When aqueous [ZnI(H2O)5]⁺ (octahedral, singlet) is calculated with B3LYP-D4/C-PCM with 12 explicit outer waters, the mean bond length from Zn to I is 2.829 Å, the mean bond length from Zn to water is 2.160 Å, the number of hydrogen bonds donated to the outer waters is 10 and the number of hydrogen bonds accepted from the outer waters is 5.